| Compound | Space group | Functional | Remark | Result |
|---|---|---|---|---|
| LiICl2 | P63/mmc | rMS-RPBEl | - | harmonic average of the effective mass of holes over crystal directions 1.345 m₀ |
| orthorhombic Ga4AlN3O3 | #25 | DFT (PBEsol) | doubtful | harmonic average of the effective mass of holes over crystal directions 1.994 m₀ |
| tetragonal ordered ThNBr0.25Cl0.75 | #107 | DFT (PBEsol) | - | harmonic average of the effective mass of holes over crystal directions 1.089 m₀; G_H 44.84 GPa; VRH Young's modulus 114.7 GPa; maximum zone-centre phonon frequency ω_max of the modelled cell 659.1 cm-1; ThNCl–ThNBr mixing energy (P4/nmm endmembers as reference) 5.695 meV per atom; Poisson's ratio (Voigt–Reuss–Hill average) 0.280 |
| tetragonal Rb2TeF4Br2 | #139 | MS2 | - | harmonic average of the effective mass of holes over crystal directions 0.737 m₀ |